Simulation summary

Within hybrid DFT (HSE06), monoclinic Cu2CdIn2Se5 (Cm) (+0.8% (001) biaxial strain) is found to have a calculated smallest direct gap of 0.627 eV, an energy relative to the unstrained cell of 0.679 meV/atom and a mean in-plane stress, positive in tension of 0.526 GPa.
triclinic C10H5ClSe3 (P-1) was studied in r2SCAN+rVV10, where its calculated smallest direct gap equals 1.007 eV.
Within evGW0@PBEsol, orthorhombic C3H5N3O8 (Cmc2_1) is found to have a calculated smallest direct gap of 7.952 eV.
Within HSE12s, monoclinic ordered In0.4Ga0.6Sb (Cm) is found to have a calculated smallest direct gap of 0.534 eV. In the lab, In0.4Ga0.6Sb (alloy, F-43m) shows a band gap of 0.4 eV (polycrystal, 300 K, electrical and optical).
Within DD-r2SCANH, triclinic C6H3F5O3Se (P-1) (at a pressure of 0.5 GPa) is found to have a calculated smallest direct gap of 6.595 eV.
CsRbLi2Te2 (P4mm) was studied in ωB97X, where its calculated smallest direct gap equals 7.038 eV.
Within DD-RSH-CAM, rhombohedral SrLu2HfO6 (R-3) is found to have a calculated smallest direct gap of 7.084 eV.
Within hybrid DFT (HSE06), BeHg4Se5 (I-4) (+1.6% biaxial strain in the (100) plane) is found to have a calculated smallest direct gap of 0.479 eV.
Within hybrid DFT (HSE06), rhombohedral Be3CdZn3S7 (R3m) is found to have a calculated smallest direct gap of 2.979 eV.
monoclinic CaInI3 (P2_1/m) was studied in DD-r2SCANH, where its calculated smallest direct gap equals 4.333 eV.
Within LDA (VWN), orthorhombic PbSnSeTe (Amm2) (remark: doubtful: the gap is so narrow that the bands may be crossed or inverted) is found to have a calculated smallest direct gap of 0.447 eV.
LiZn2AlSe4 (I-4) was studied in sX-LDA, where its calculated smallest direct gap equals 2.948 eV and its hole mass (harmonic mean over directions) equals 0.476 m_e.